Simulation summary

Crystal  System  Theory  Remark  Result
one phosphorus atom incorporated on the silicon sublattice of NiSi at 4.9 Å below the Ni/Si-terminated (111) face  axes b < a < c  r²SCAN+rVV10 on rescaled rev-vdW-DF2 geometries  the same calculation in rev-vdW-DF2 missed its lab check on pure metals  ΔE for host + PH₃(g) → host with P in place of one Si + 3/2 H₂(g) + Si(s) -0.04 eV
P in place of one Si atom 0.5 Å below the Si/Ti-terminated C54-TiSi2(131) surface  axes a < b < c  RPBE on rescaled rev-vdW-DF2 geometries  the same calculation in rev-vdW-DF2 missed its lab check on pure metals  ΔE for host + PH₃(g) → host with P in place of one Si + 3/2 H₂(g) + Si(s) -0.41 eV; energy of segregation from the corresponding site 4.6 Å deep to this site (negative if favorable) -0.16 eV
substitutional gallium impurity on a host site 2.3 Å below the stepped (321) face of molybdenum  -  RPBE on rescaled rev-vdW-DF2 geometries  the same calculation in rev-vdW-DF2 missed its lab check on pure metals  ΔE for host + GaH₃(g) → host with Ga in place of one Mo + 3/2 H₂(g) + Mo(s) -1.04 eV; energy of segregation from the corresponding site 4.0 Å deep to this site (negative if favorable) 0.12 eV
I-doped Rh(110) (one substitutional I in the topmost layer)  I relaxes off the site  r²SCAN+rVV10 on rescaled rev-vdW-DF2 geometries  the same calculation in rev-vdW-DF2 missed its lab check on pure metals; metastable, as the impurity lies lower away from the site  E_sub (I from HI(g) − ½H₂(g), Rh to Rh(s)) -1.79 eV; energy of segregation from the corresponding site 5.2 Å deep to this site (negative if favorable) -4.21 eV